{"formula": "tetragonal Ta4HfBa3O15", "sg": "#127", "xc": "r2SCAN+rVV10", "density-of-states mass of the electrons [mₑ]": 2.63, "density-of-states mass of the holes [mₑ]": 3.49, "electrons' least distance to the next band, among the states near their edge [eV]": 0.00, "electron mass in the lightest direction [mₑ]": 0.39, "electron mass in the heaviest direction [mₑ]": 3.28, "distance from the electrons' edge to the other spin's [eV]": 0.00}
{"formula": "triclinic V2LuO6", "sg": "#2", "xc": "r2SCAN+U", "formation energy [eV/atom]": -2.9}
{"formula": "LiRh2Sb", "sg": "Fm-3m", "xc": "r2SCAN+rVV10", "bulk modulus [GPa]": 172}
{"formula": "hexagonal Tb10Si3Sb3", "sg": "#189", "xc": "r2SCAN+rVV10", "remark": "4f moments left out", "magnetic moment [μB/atom]": 0.0}
{"formula": "chalcopyrite copper gallium telluride", "xc": "an optimally tuned hybrid (PBE-based, with a spin-orbit correction)", "calculated excess of the least direct gap over the band gap, by the optimally tuned hybrid [eV]": 0.00}
{"formula": "CrB-type NiZr", "xc": "r2SCAN+rVV10", "calculated band gap [eV]": 0.0, "measured": "band gap = 0 eV (CrB type, a metal, no gap)"}
{"formula": "MgZrO3", "sg": "R-3", "xc": "r2SCAN+rVV10", "formation energy [eV/atom]": -3.4}
{"formula": "monoclinic BiBa3O6", "sg": "#14", "xc": "r²SCAN", "remark": "the magnetic order is undecided", "largest atomic moment [μB]": 0.22, "magnetisation [T]": 0.06, "size of the spin polarisation at Fermi level [%]": 100, "lead of parallel spins over the best other order [meV per magnetic atom]": 3}
{"formula": "Ti3P-type Nb3Si", "sg": "#86", "case": "(210)-oriented surface", "xc": "r2SCAN+rVV10", "surface energy [J/m2]": 2.8}
{"formula": "hexagonal SnNi", "sg": "#194", "xc": "r²SCAN", "energy of the cheapest swap of two unlike atoms [eV]": 3.66}
{"formula": "rhombohedral Ti8N5", "sg": "#166", "xc": "r²SCAN", "magnetic moment [μB/atom]": 0.0}
{"formula": "trigonal ordered Cd0.2Zn0.8Te", "sg": "#156", "xc": "DD-r2SCANH with spin-orbit coupling", "excess of the least direct gap over the band gap by DD-r2SCANH [eV]": 0.00}